Computed values

With r²SCAN, we obtain for BaGeZn (space group P4/nmm, tetragonal) a calculated band gap of 0.00 eV.

With r²SCAN+rVV10, we obtain for F$_8$OW$_2$ (space group C2/m, monoclinic) (+2.4% isotropic strain within the (001) plane) a strain energy of 1.084 meV/atom and an average in-plane stress (σ$_{xx}$ + σ$_{yy}$)/2 (tensile > 0) of 0.460 GPa.

With r²SCAN, we obtain for Mg$_3$Zr$_2$ (space group R$\bar{3}$m, rhombohedral) (ε$_{biax}$ = +3% in the (0001) plane, all other strains zero) (remark: without LO-TO splitting) a highest optical phonon frequency at Γ of 236 cm⁻¹.

Calculations on AlBGa$_2$Sb$_4$ (space group P3m1, trigonal) with WC yield a D(E) averaged from about 0.2 eV below to about 0.2 eV above E$_F$ of 0.050 states/eV per atom.